First-principles data

When a Ru substitutional on Si (Ru_{Si}) in 4H-SiC (4H polytype, charge -1, spin 1/2, on the hexagonal site of Si, about Cs symmetry, nucleus: Si with 4 C at 1.86 to 1.90 Å, 3.09 Å from the atom with the most spin) is calculated with PBEsol on HSE06 geometries (remark: the isotropic part lacks core polarization), the Fermi-contact hyperfine coupling a for silicon-29 is -21.9 MHz and the ²⁹Si anisotropic HFCC A_aniso (A∥ = A_iso + 2A_aniso) is -1.11 MHz.